First-principles data

rev-vdW-DF2 run on NH2NH adsorbed on the Ru(0001) surface precovered with 5.9 × 10^14 NH/cm², surface cell area 1.02 nm² finished: d_min(N–Ru), adsorbate N to surface Ru = 2.13 angstrom, N–H bond length in the adsorbate = 1.03 angstrom, intramolecular N–N bond length of the adsorbed species = 1.45 angstrom